First-principles data

- reaction MoH2Cp2* + H* → MoH2(Cp)* + CpH* on Si-terminated Mo3Si(110): rev-vdW-DF2 (remark: this method puts whole depositions too far uphill) reaction energy for separately adsorbed reactants and products -1.61 eV
- *Al(C2H5)Cl → *AlCl + *C2H5 on the Al-terminated (110) facet of Al3Ti: r2SCAN+rVV10//rev-vdW-DF2 (remark: this method puts whole depositions too far uphill) reaction energy for separately adsorbed reactants and products 0.51 eV